Calculated properties

HISS predicts that Au substituting for Hf in m-hafnium dioxide (μ_tot(q = -2) = 1 μB, μ_tot(q = -3) = 0 μB) (remark: it has rearranged away from the named sites; the host also self-traps holes; such values missed their lab check) has a vertical transition energy for radiative hole capture, initial charge state -3 of 1.95 eV and a vertical optical ionization energy, hole to the valence band, initial charge state -2 of 6.04 eV.

DFT-HSE06 gives Pb substituting for Si in beta-trisilicon tetranitride (μ_tot(q = 0) = 0 μB, μ_tot(q = -1) = 1 μB) (remark: one charge is never the lowest (negative U); such energies were too low in their lab check) a vertical photoluminescence energy for electron capture at charge 0 of 0.81 eV, a vertical optical ionization energy, electron to the conduction band, initial charge state -1 of 2.77 eV, a vertical transition energy for radiative hole capture, initial charge state -1 of 3.00 eV and a vertical optical ionization energy, hole to the valence band, initial charge state 0 of 4.96 eV.

HISS gives interstitial Ir in diamond cubic Si (Fd-3m) (net spin 1 μB at charge 0 and 0 μB at charge -1) (remark: such values missed their lab check) a vertical photoluminescence energy for electron capture at charge 0 of 0.31 eV, a vertical optical ionization energy, electron to the conduction band, initial charge state -1 of 0.75 eV, a vertical transition energy for radiative hole capture, initial charge state -1 of 0.68 eV and a vertical optical ionization energy, hole to the valence band, initial charge state 0 of 1.11 eV.

DD-r²SCAN predicts that a complex of Sn substituting for Si and an O vacancy in quartz (silicon dioxide) (P3221) (μ_tot(q = 0) = 0 μB, μ_tot(q = -1) = 1 μB) (remark: such values missed their lab check) has a vertical photoluminescence energy for electron capture at charge 0 of 0.39 eV, a vertical optical ionization energy, electron to the conduction band, initial charge state -1 of 4.14 eV, a vertical transition energy for radiative hole capture, initial charge state -1 of 6.44 eV and a vertical optical ionization energy, hole to the valence band, initial charge state 0 of 10.19 eV.